Crystal & Space group & observed & Theory & Near-Fermi-level density of states (DOS, window half-width ≈ 0.4 eV) [states/eV per atom] & Maximum atom-resolved spin moment [μB] \\
\hline
manganese (Mn) & Fmmm, #69 & Mn (α (A12), I-43m): ordered moment 0.5 μB (for Mn, 24g1 site) & DFT-PBEsol & 1.681 & 1.444 \\